Simulation summary

CdMgO7Zn5 [R3m, No. 160]
functional: DD-PBE0
calculated band gap: 1.87 eV

AuScZn2 [Fm-3m, No. 225]
functional: r2SCAN+SOC
calculated band gap: 0.00 eV

AgAuC2Ir2Lu4 [I4/mmm, No. 139], shear strain of +2.25% between the [100] and [001] directions
functional: HISS
calculated band gap: 0.00 eV

As3CuZr2 [P-4m2, No. 115]
functional: r²SCAN
calculated band gap: 0.00 eV

Ca4LaMg [P4/mmm, No. 123], using the SrCa4Mg cell parameters
functional: GGA-PBEsol
calculated band gap: 0.00 eV

B3KS5 [P1, No. 1], [010] axis strained uniaxially by +2.4%
functional: evGW0@r2SCAN
calculated band gap: 4.72 eV

SbScSe [P4/nmm, No. 129], [001] axis strained uniaxially by +3%
functional: r²SCAN
calculated band gap: 0.00 eV

GaRu8 [I4/mmm, No. 139], using the Cu8Ga cell parameters
functional: r²SCAN
calculated band gap: 0.00 eV

AlBGaSb3 [Imm2, No. 44]
functional: HSE06
calculated band gap: 0.59 eV

Ca2CdI6 [P-31m, No. 162]
functional: HSE06+D3
calculated band gap: 3.60 eV

Ag4CdCu [C2/m, No. 12]
functional: HSE06
calculated band gap: 0.00 eV

HfMo3N4 [Pm-3m, No. 221], using the HfTi3N4 cell parameters
functional: HSE06
calculated band gap: 0.00 eV

CuGaInNaTe4 [I-4, No. 82], using the AgCuInGaTe4 cell parameters
functional: HISS+SOC
calculated band gap: 1.71 eV

AgK2O4Sb [I-4, No. 82], +2% biaxial strain parallel to (001)
functional: GGA-PBEsol
calculated band gap: 0.69 eV

tetragonal SiS2 [I-42d], -0.5% uniaxial strain along [100]
functional: GLLB-SC
calculated band gap: 5.31 eV

AgAlC2V4 [P-6m2, No. 187]
functional: HSE06
calculated band gap: 0.00 eV